Simulation summary

Hf2 Nb1 Te6 [C2/m]
functional: rev-vdW-DF2
energy of formation: -0.65 eV/atom

Ce2 Pb3 Pt4 Zn1 [P-4m2]
functional: PET-OMat-S (machine-learned potential)
energy of formation: -0.44 eV/atom

ordered RbPbAs0.5P0.5 [R3m]
functional: HSE
energy of formation: -0.33 eV/atom

Ag2 N2 Ti1 [P-3m1]
functional: PET-MAD-S 1.6 (machine-learned potential)
energy of formation: -0.33 eV/atom

Au2 Pd3 Ti1 [Cmmm]
functional: LDA
remark: doubtful: it includes the strain energy of another functional's geometry
energy of formation: -0.45 eV/atom

Cd1 Ge1 Mg2 Se4 [Cm]
functional: rev-vdW-DF2
energy of formation: -0.82 eV/atom

Br3 F1 H2 Sc2 [P3m1]
functional: LDA
remark: doubtful: it includes the strain energy of another functional's geometry
energy of formation: -2.07 eV/atom

Hf2 La1 Mg3 [P4/mmm]
functional: GGA-PBEsol
energy of formation: 0.13 eV/atom

Pb2MgZnS4 [Pm]
functional: PET-MAD-S 1.6 (machine-learned potential)
energy of formation: -0.93 eV/atom

Co1 Cs1 S2 [R3m]
functional: r²SCAN
energy of formation: -0.71 eV/atom

Ag2 Cu3 Pd1 Sn2 [Pm]
functional: GGA-PBEsol
energy of formation: -0.09 eV/atom

C6HBr2N3O6 [C2]
functional: SevenNet-l3i5+D3(BJ) (machine-learned potential)
energy of formation: -0.07 eV/atom